{"compound": "In2AlN3", "space_group": "P-3m1, trigonal", "system": "pressurized to 8 GPa", "method": "WC", "calculated smallest direct gap [eV]": 1.419}
{"compound": "ThS2", "space_group": "Pnma, orthorhombic", "system": "in the ThSe2 lattice", "method": "r²SCAN", "lowest optical phonon at the zone centre (negative if imaginary) [cm⁻¹]": 14.20}
{"compound": "ordered In0.6Al0.4P", "space_group": "Imm2, orthorhombic", "method": "MACE-MPA-0 (machine-learned potential)", "elastic Debye temperature [K]": 356.8}
{"compound": "CrTaO4", "space_group": "Cmmm, orthorhombic", "system": "(001)-plane biaxial strain: -3%", "method": "PBE", "lattice constant a [Å]": 6.324, "lattice constant b [Å]": 6.441, "lattice constant c [Å]": 3.134, "density [g/cm³]": 7.725, "mean distance to the nearest neighbour [Å]": 1.954, "shortest distance from Ta to its first shell of neighbours [Å]": 1.948}